DFT results

HSE06@PBE predicts that ordered Mg$_{0.5}$Cd$_{0.5}$Se [R3m, rhombohedral] (at the lattice parameters of MgCdS$_2$) has a theoretical smallest direct gap of 2.486 eV.